Al2Si2O7 (space group C2/m)
functional: DFT (r2SCAN)
highest polar longitudinal frequency: 1354 cm-1

BaZnOSe (space group Cmcm), at 300 K
functional: DFT (r2SCAN)
median speed (heat carriers along the worst direction): 1.8 km/s
median lifetime (heat carriers along the worst direction): 9.9 ps